Calculated properties

We ran HSE06 ΔSCF on r2SCAN+rVV10 geometries on a surface Al atom (bonded to 5 O, and to S of the adsorbate; 1.6 Å below the adsorbate-free surface's top heavy atom) beside reacted H2S (split into SH (on Al) and H (on O)) on hydroxylated α-Al₂O₃(11̄02) surface with 4.1 terminal and 4.1 bridging OH groups per nm² (θ = 0.82 nm⁻²) (remark: its lab check passed, but had no case like this; its calibration, in a metal, may not carry over; other products may be lower) and found that its Al 2p3/2 BE (vs. E_vac of the adsorbate-free surface, one-point calibration to experiment) is 79.12 eV. When the gas-phase ligand-exchange reaction Si(CH₂CH₃)(CH₃)₃ + Zn(C₂H₅)₂ → Si(CH₂CH₃)₂(CH₃)₂ + Zn(C₂H₅)(CH₃) is calculated with r2SCAN-D4//ωB97X-D3(BJ) (remark: not checked against measurements), the enthalpy of the singlet transition state relative to the separated reactants at 298 K is 190.3 kJ mol⁻¹. We ran HSE06 ΔSCF on r2SCAN+rVV10 geometries on an F atom (in F4W; bonded to W; one of 3 alike) of the adsorbed product of the step WF5* → WF4* + F* (earlier: WF6 dissociates at its bond to F) on clean (101̄0) surface of wurtzite ZnO (θ = 0.75 nm⁻²) (remark: its lab check passed, but had no case like this; the product may have lower forms; less sure, as electrons probably drifted into a level that the hole pulls down) and found that its F 1s BE (vs. E_vac of the adsorbate-free surface, one-point calibration to experiment) is 690.63 eV. We ran PBEsol on r2SCAN geometries on Fe diffusion via vacancies in ZrC (Fm3̄m, No. 225) (substitutional on the Zr site, paired with V_Zr) and found that its Fe magnetic moment in the lowest-energy configuration is 1.09 μ_B. When interstitial O diffusion in TaN (P6̄2m, No. 189) (in-plane (001) diffusion, fastest direction, O kicking N out of its site) is calculated with r2SCAN+rVV10 + harmonic transition-state theory on rescaled r2SCAN geometries and vibrations (remark: not checked against measurements; a lower path may have been missed), the log10 of the diffusion coefficient in m²/s at 100 °C is -73.0, the log10 of the diffusion coefficient in m²/s at 400 °C is -42.7, the log10 of the diffusion coefficient in m²/s at 800 °C is -28.6, the activation energy for diffusion from the Arrhenius slope at 400 °C is 5.04 eV and the log10 of the diffusion pre-exponential factor D0 (m²/s) at 400 °C is -5.0. We ran LAK on r2SCAN geometries on an O atom (bonded to 2 In and 1 Zn; 2.57 Å from the defect) at an O vacancy holding one H (charge +1; as H on metal; the missing O was bonded to 3 In; nearest metals In at 2.1 Å, In at 2.2 Å, In at 2.2 Å, In at 3.0 Å and In at 3.5 Å) in a-InGaZnO (In:Ga:Zn = 4:1:1) (remark: such values missed their lab check; a learned potential made the glass) and found that its NQCC C_Q for ¹⁷O is 5.89 MHz. When a Zn atom (bonded to 4 O at 1.88 to 2.39 Å) in a-InGaZnO (In:Ga:Zn = 1:1:2) (melt-quench model no. 7, without defects) is calculated with r2SCAN with semicore states (remark: such values missed their lab check; a learned potential made the glass), the ⁶⁷Zn quadrupolar coupling constant C_Q is 57.8 MHz. When bond scission in SiF₂CH₃* to give CH₃* and SiF₂* on NiSi(010) with a mixed Ni–Si termination (axis convention b < a < c) is calculated with rev-vdW-DF2, the C-Si separation at the saddle point for the dissociating bond is 2.06 Å, the magnitude of the imaginary vibrational wavenumber at the saddle point, slab kept rigid is 155 cm-1, the total net Bader charge of the adsorbed species in the TS geometry is -0.17 e and the zero-point energy contribution to the forward activation barrier is -0.04 eV. When H interstitial in 3:1:2 (In:Hf:Zn) amorphous In-Hf-Zn oxide (number of atoms: 145, sample index: 3) is calculated with HISS (remark: a learned potential made the glass; not checked against measurements), the position of the (+1/-1) defect level below the bottom of the conduction band (energetically most favourable site for each charge, hydride centres only at -1) is -0.34 eV and the thermodynamic (+1/-1) level measured downwards from the conduction band minimum, with the site optimized separately for each charge state is 0.00 eV. When an In atom (bonded to 5 O; 3.34 Å from the defect) at an O vacancy (charge +2; the missing O was bonded to 4 In; nearest metals In at 2.2 Å, In at 2.4 Å, In at 2.6 Å, Ga at 2.7 Å and In at 2.8 Å) in a-InGaZnO (In:Ga:Zn = 2:3:1) is calculated with LAK on r2SCAN geometries (remark: such values missed their lab check, which had only other elements; a learned potential made the glass), the ¹¹⁵In NQCC (C_Q) is 198 MHz. When a Cl atom (in AlCl2; bonded to Al; accepting an H bond from O; one of 2 alike) of the adsorbed product of the step O-H* + AlCl3 → O-AlCl2* + HCl on hydroxylated anatase TiO2(001), with 4.7 terminal OH per nm² (coverage 0.78 per nm²) is calculated with r2SCAN ΔSCF on r2SCAN+rVV10 geometries (remark: not checked against measurements; the real surface's full reconstruction is left out; the product may have lower forms), the EB(Cl 2p3/2) − EB(Cl 2p3/2, Cl bonded to Al in AlCl₃ gas) is -2.00 eV, the initial-state contribution to the chlorine 2p3/2 chemical shift from chlorine bonded to aluminum in AlCl₃ vapour is -0.80 eV and the final-state relaxation contribution to the Cl 2p3/2 chemical shift from chlorine bonded to aluminum in the free AlCl₃ molecule is -1.20 eV. We ran transition-state theory with Eckart tunneling on ωB97M-V//ωB97X-D3(BJ) on the gas-phase protolysis MoF5 + HCOOH → Mo(HCOO)F4 + HF (remark: this method missed its lab check on rates; a lower saddle may exist; overstated, as the saddle lies below the reactants) and found that its log10 of the per-collision reaction probability at 100 °C in the high-pressure limit is -4.2, its log10 of the per-collision reaction probability at 200 °C in the high-pressure limit is -4.4, its log10 of the per-collision reaction probability at 300 °C in the high-pressure limit is -4.5 and its log10 of the per-collision reaction probability at 400 °C in the high-pressure limit is -4.6. We ran RPBE on rescaled r2SCAN geometries on the Cu-F complex (substitutional Cu and off-center substitutional F on two Al sites) in Al (Fm3̄m, No. 225) (supercell of 108 sites, pair distance 3.36 Å, ideal sites 4.88 Å apart, 2 shared host neighbours, F with 3 neighbouring Al) (remark: the same calculation in r2SCAN missed its lab check on indium's pairs in Cu and Ag; may include binding to the vacancy beside F; may not be converged with the k-mesh) and found that its binding energy of the complex (positive if association is favoured) is 0.004 eV. When an O atom (bonded to 3 Ga at 1.81 to 2.11 Å) in a-In-Ga-O (cation ratio In:Ga = 1:5) (melt-quench model no. 6, without defects) is calculated with LAK on r2SCAN geometries (remark: such values missed their lab check; a learned potential made the glass), the NQCC C_Q for ¹⁷O is 4.21 MHz. When Si-H bond oxidation of Si(OH)₃-H by H₂O₂/HCl in water (+3 explicit H2O, [preassociated etchant] = 1 M, stepwise oxidation) is calculated with LC-ωPBE-D3(BJ)/SMD//B3LYP-D4 (remark: this method missed its lab check), the Gibbs free energy of the reactant complex relative to the separated reactants at 25 °C is 20.1 kJ mol⁻¹, the Gibbs free energy of the first transition state (Si-O bond formation and 2 H transfers) relative to the separated reactants at 25 °C is 64.6 kJ mol⁻¹, the ΔGIM relative to the sum of the isolated reactants (adduct intermediate, T = 25 °C) is 50.0 kJ mol⁻¹, the G(TS2) − G(separated reactants), H–O forming, Si–H breaking, O–O breaking, 2 H transfers, 25 °C is 126.4 kJ mol⁻¹ and the G_rel of the product complex (25 °C, reference: infinitely separated reactants) is -444.3 kJ mol⁻¹. We ran rev-vdW-DF2 on the reaction Mo(NH2)Cp2* + H* → Mo(NH2)(Cp)* + CpH* on Mo/N-terminated β-Mo2N(001) (remark: this method missed its lab check; an adsorbate's ring lies on the surface, and has nearly left its metal; only an estimate, as no saddle converged) and found that its barrier height from the separately adsorbed reactants is 1.93 eV. When the band of the antisymmetric C-H stretch of CH2 bonded to C and O (3 modes per cell) at the reacting site after the step O-H* + Si(OEt)4 → O-Si(OEt)3* + EtOH on a-InGaZnO₄ (6.9 OH/nm²) (A_cell = 1.2 nm²) is calculated with rev-vdW-DF2 (remark: not checked against measurements; one small patch, and a learned potential made the glass; the product may have lower forms), the absolute IR intensity A per cell (E-field perpendicular to the surface) is 11 km/mol. When solid Ti(C15H39N4Si3)(NHtBu) (C15H39N4Si3 has SMILES C[Si](C)(C)[N-]CCN(CC[N-][Si](C)(C)C)CC[N-][Si](C)(C)C) (molecular crystal, space group Cc, 2 formula units per primitive cell, hypothetical packing copied from the Zr analogue, an ordered model of a disordered crystal) is calculated with r2SCAN+rVV10//rev-vdW-DF2 (remark: the same calculation in rev-vdW-DF2 missed its lab check on differences between like compounds), the sublimation energy excluding zero-point and thermal contributions is 138.1 kJ mol⁻¹ and the Δ_subH at 298 K is 135.5 kJ mol⁻¹. We ran HSE06 on a Ni-for-Zr substitution in monoclinic ZrO₂ (charge 0, spin 1, about C1 symmetry, nucleus: O with 1 Ni at 1.86 Å and 2 Zr at 2.07 to 2.08 Å, 1.86 Å from the atom with the most spin) (remark: a lower, rearranged state exists) and found that its oxygen-17 hyperfine interaction tensor eigenvalue closest to zero is -5.77 MHz, its ¹⁷O A-tensor eigenvalue of intermediate magnitude is 7.26 MHz, its largest-magnitude principal value of the ¹⁷O hyperfine tensor is -7.97 MHz and its core-polarization contribution to the ¹⁷O isotropic hyperfine coupling constant is -4.03 MHz. We ran HSE06 on a Ca-for-Si substitution in Si₂CN₄ (Aea2, No. 41) (remark: the carriers may be the host's own; a charge may not be stable; the host's gap may be too narrow) and found that its transition level (4+/1+) above Ev is 0.56 eV and its transition level (4+/1+) below Ec is 5.23 eV. When a Ga atom (neighbours O at 1.80, 1.85, 1.88 and 1.90 Å; nearest metal Zn at 3.07 Å; 2.41 Å from the defect) at interstitial H (charge +1; as a hydroxyl; nearest metals Ga at 2.4 Å, Zn at 2.4 Å, Zn at 2.5 Å, Ga at 2.6 Å and Zn at 2.7 Å) in a-Ga-Zn-O (cation ratio Ga:Zn = 1:5) is calculated with HSE06 ΔSCF on r2SCAN geometries (remark: not checked against measurements; a learned potential made the glass; without the cell's charged background, about 0.2 eV higher per unit of positive charge), the Ga 2p XPS binding energy shift vs. the mean over Ga atoms in the defect-free film is 0.34 eV. When loss of neutral YCl₂ on electron ionization of gaseous YCl₂(NiPr₂) to leave a rearranged NiPr₂⁺ cation and 2 free electrons is calculated with r2SCAN-D4//ωB97X-D3(BJ) (remark: not checked against measurements), the thermodynamic threshold energy at 0 K is 8.48 eV. When Sb diffusion via vacancies in Ti₃SiC₂ (P6₃/mmc, No. 194) (substitutional on the Si site, paired with V_Si) is calculated with PBEsol on r2SCAN geometries (remark: the same calculation in r2SCAN missed its lab check; diffusion in real samples may be far faster), the diffusion activation energy at the equilibrium vacancy concentration, bulk Si reference is 3.20 eV. When an O atom (bonded to 1 In and 3 Zn at 1.90 to 2.20 Å) in a-InGaZnO (In:Ga:Zn = 2:1:3) (melt-quench model no. 3, without defects) is calculated with r2SCAN with semicore states (remark: such values missed their lab check; a learned potential made the glass), the NQCC C_Q for ¹⁷O is -1.93 MHz. When a Ga atom (bonded to 4 O at 1.79 to 1.88 Å) in a-Ga-Zn-O (cation ratio Ga:Zn = 1:1) (melt-quench model no. 4, without defects) is calculated with r2SCAN with semicore states (remark: such values missed their lab check; a learned potential made the glass), the quadrupole interaction constant C_Q of the ⁷¹Ga nucleus is 16.0 MHz. We ran HSE06 on r2SCAN+rVV10 geometries on a free-standing (100) film of 6 cation layers cut from polar orthorhombic (Pca21) HfO2 (polar axis c, with 1 HF taken up on each face per 25 Å² cell) (remark: not checked against measurements; the bare film is only metastable) and found that its adsorption energy per HF relative to the bare film (negative if favorable) is -2.217 eV. We ran PBEsol on HSE06 geometries on a defect pair of a S-for-N substitution and a Zn-for-Al substitution in 2H-AlN (charge +1, spin 1/2, about Cs symmetry, nucleus: Al with 4 N at 1.89 Å, 2.87 Å from the atom with the most spin) (remark: the isotropic part lacks core polarization) and found that its isotropic ²⁷Al HFCC is 3.45 MHz and its ²⁷Al anisotropic hyperfine constant b (A∥ = a + 2b) is 0.32 MHz. We ran HISS on F on C's site next to a vacancy of C in 4H-SiC (P63mc) (on the hexagonal site of C and the quasi-cubic site of C, net spin 1 μB at charge +2 and 0 μB at charge +1, in a metastable form at charge +2) (remark: it has rearranged away from the named sites; such values missed their lab check) and found that its luminescence band width at 0 K for capture of an electron by the defect with charge +2 is 0.38 eV. When an O atom (neighbours Zn at 2.04 Å (which has 4 O), In at 2.07 Å (5 O), In at 2.11 Å (5 O), Zn at 2.15 Å (4 O); 3.03 Å from the defect) at interstitial H (charge -1; as H on metal; nearest metals Zn at 1.6 Å, Zn at 2.4 Å, In at 2.7 Å, In at 3.3 Å and In at 3.4 Å) in a-In-Zn-O (cation ratio In:Zn = 2:1) is calculated with LAK on r2SCAN geometries (remark: such values missed their lab check; a learned potential made the glass; usually not the lowest form at this charge), the NQCC C_Q for ¹⁷O is 2.86 MHz and the ηQ is 0.72. When an O vacancy near the interface of SiO2 on relaxed Si0.25Ge0.75(001) (0.1 Å into the Si0.25Ge0.75 from interface 1, total charge 0, reaction: Si-Si + HF → Si-F + H-Si) is calculated with RPBE (remark: one path at one site in one model; an end point may not be fully relaxed; not checked against measurements), the saddle-point energy relative to the neutral site and HF at infinite separation is 1.98 eV. When the reaction Rh(acac)(cod)* → Rh(cyclo[CH2CH2CHCHCH2CHCHCH])(acac)* + H* on Rh(111) precovered with 11.4 Al per nm² (1.57 nm² cell, acac: acetylacetonate, cod: 1,5-cyclooctadiene) is calculated with rev-vdW-DF2 (remark: this method missed its lab check on clean surfaces' barriers; the layer has a lower arrangement that the search missed; the search may have missed a lower arrangement of the layer), the transition-state energy relative to the gas-phase reactant is -2.73 eV. When conversion of one Pt(PF₃)₄(g) with 4 O₃(g) to Pt(s), releasing 4 POF₃(g) and 4 O₂(g) is calculated with r2SCAN+rVV10//rev-vdW-DF2 (remark: this method missed its lab check, putting depositions too far uphill), the electronic energy change of the reaction, ΔE is -17.22 eV, the ΔrG at 200 °C, pi = 1 bar for every gas is -19.11 eV, the ΔrG at 300 °C, pi = 1 bar for every gas is -19.50 eV and the ΔrG at 400 °C, pi = 1 bar for every gas is -19.88 eV.